[DFT (r2SCAN)] Fe4 Rh1 Zr5 (space group P4/mmm), (110) surface, 8.9 Å film: mean distance to the nearest neighbour = 2.695 Å, distance between the film's outermost nuclei = 6.999 Å, shortest distance between two atoms = 2.638 Å
[DFT (PBEsol)] Ir1 Mg1 Sc2, thin (110)-oriented layer, about 9 Å thick (on the ordered crystal's own axes), with Ru for the outermost Ir: mean distance to the nearest neighbour = 2.740 Å, height between the outermost atoms = 6.912 Å, distance from a replaced site to the nearest atom of the rest of the film = 2.577 Å